Simulation summary

- GaSe, sheet, two layers, turned 180°, Se over a hollow: PBEsol+D3(BJ) E_vac − E_VBM 5.5 eV
- Co2NiPtSi4 in #25, (2,2) superlattice: DFT-PBEsol cell volume per atom 12 Å3/atom
- HfN6Nb2Ti2Zr in #156, (2,2) superlattice: DFT-PBE electronic density of states near the Fermi level (within about 0.4 eV) 0.393 states/eV per atom
- CoCu3NiPt in #156, (1,1) superlattice: DFT-PBEsol cell volume per atom 12 Å3/atom
- GdScO3 in P-3m1, 4 + 4 superlattice: B3LYP+D3(BJ)-ATM (remark: doubtful: the k-points may have missed a band edge, or a crossing of bands) calculated band gap Eg 5.5 eV
- Ga2SSe, isolated sheet: PBE+D3(BJ) a 3.680 angstrom, average nearest-neighbor distance 2.411 angstrom, vertical height h between the lowest and highest atoms 4.726 angstrom
- CuTaO3 in R-3c: DFT-PBEsol density 8.897 g/cm^3, average nearest-neighbor distance 1.975 angstrom, a 5.160 angstrom, unit-cell parameter c 14.21 angstrom, average distance between Cu and its 3 nearest neighbours 1.969 angstrom
- Ag2BiLi4Sb in #115, (1,1) superlattice: DFT-PBE cell volume per atom 19 Å3/atom
- GaInSe2, isolated sheet, two monolayers stacked with a 180° twist, selenium over hollow sites: PBE+D3(BJ) (remark: doubtful) E_vac − E_VBM 5.7 eV
- Cu2InS2Se2Tl in #5, (1,1) superlattice: PET-OMat-S (machine-learned potential) heat of formation -0.3 eV atom⁻¹
- KNaNbO6Ta in #146, (1,1) superlattice: SevenNet-l3i5 (machine-learned potential) heat of formation -2.5 eV atom⁻¹
- MoS2Te2V in #156: PBE+D3(BJ) calculated band gap Eg 0.0 eV